| Compound | Symmetry | Functional | Energy per atom referenced to the Cmcm structure [meV/atom] |
|---|---|---|---|
| YGe | F-43m | PET-OMAD-S (machine-learned potential) | 1119 |